Crystal; Symmetry; System; Method; Remark; Highest phonon wavenumber at q = 0 (without LO–TO splitting) [cm^-1]
HfTiZr2O8; I-42m; +0.75% biaxial strain in the (001) plane; GGA-PBEsol; without LO-TO splitting; 723